[HSE06] ordered Zr0.25Ti0.75Se2, sheet: calculated widest gap near the Fermi level = 0.374 eV, calculated gap between filled and empty levels = 0.374 eV
[B3LYP] Cd2Zn2Hg2S5Te in P1: calculated band gap = 1.88 eV